DFT results

At the r2SCAN level, Y2ScPtGa3Ge2 [No. 38] (remark: metallic, and in good metals electrons carry most of the heat) shows a B/G of 2.44, a longitudinal sound velocity v_L of 4.40 km s⁻¹, a transverse acoustic velocity of 2.27 km s⁻¹, a Debye sound velocity v_D of 2.54 km s⁻¹, a Debye temperature θ_D of 283 K and a glass limit of κ_lat of 0.70 W m⁻¹ K⁻¹.
At the r2SCAN level, Ba2ScPd3As4 [No. 115] (remark: metallic, and in good metals electrons carry most of the heat) shows a B/G of 2.04, a longitudinal sound velocity v_L of 4.16 km s⁻¹, a transverse acoustic velocity of 2.26 km s⁻¹, a Debye sound velocity v_D of 2.53 km s⁻¹, a Debye temperature θ_D of 268 K and a glass limit of κ_lat of 0.61 W m⁻¹ K⁻¹.